Computed values

r2SCAN predicts that a defect pair of an Al-for-Y substitution and an O-site vacancy in C-type yttria (C1-symmetric defect with net charge +1) has an interatomic distance d_Al–O from the defect Al, averaged over 4 adjacent O atoms of 1.859 Å and a net spin magnetic moment of 1 μB.